First-principles data

With rev-vdW-DF2, we obtain for C2H5* → CH3CH* + H* on the Sc/Si-terminated ScSi(010) surface (lattice constants c < a < b) (remark: this method missed its lab check) an activation barrier from the adsorbed reactant of 1.65 eV.